{"compound": "MgYbGa4 (11-20) surface", "space_group": "P-6m2, no. 187", "system": "d_slab = 6.5 Å", "method": "GGA-PBEsol", "DOS near EF (about ±0.2 eV) [states/eV per atom]": 0.768}